At the DFT-LDA level, a Bi-for-Sb substitution in ordered Ga0.25Al0.75Sb (#121) (sublattice concentration 1/20) (remark: doubtful: it includes the strain energy of another functional's geometry) shows a substitution energy of 0.42 eV.

According to GGA-PBEsol, a (10-10)-oriented surface of Al3Cu2PtZr3 (#189) (11.4 Å thick film) has a surface energy of 2.28 J/m2.

At the PET-OMat-S (machine-learned potential) level, Sn4Ni4Cu6AgIn (#12) shows a bulk modulus of 97 GPa.

At the HSE06 hybrid DFT level, a (100)-oriented surface of MnTl2SiSe4 (#121) (7.9 Å thick film) (remark: not the ground state) shows a largest spin moment on one atom of 4.555 μB.

At the SevenNet-0 (machine-learned potential) level, LiCsTeCl6 (#149) shows a lowest optical phonon at the zone centre (negative if imaginary) of 34.66 cm⁻¹.

At the optB88-vdW level, a (001)-oriented surface of RhIr2 (#141) (22.9 Å thick film) shows a work function of 5.50 eV.

According to GGA-PBEsol, a (001)-oriented surface of Cu3AuPd (#15) (4.3 Å thick film) has a work function of 5.16 eV.

At the GGA-PBEsol level, a (110)-oriented surface of Co3Ti2Y (#123) (4.2 Å thick film) shows a computed band gap of 0.00 eV.

According to r2SCAN meta-GGA, a Ba-for-K substitution in KGeTe3 (#2) (sublattice concentration 1/6) has a substitution energy of -1.39 eV.

According to HSE06 hybrid DFT, NbLa2NaO6 (#146) has a lattice constant a of 5.843 Å and a lattice constant c of 14.50 Å.

At the GGA-PBEsol level, a neutral Ni vacancy in CaNi3Al2 (P6/mmm) (36-atom cell, from the pure elements) shows a formation energy of 1.59 eV.

According to GGA-PBEsol, Ga6In5AlO18 (#1) has a volume of 15.3 Å³/atom.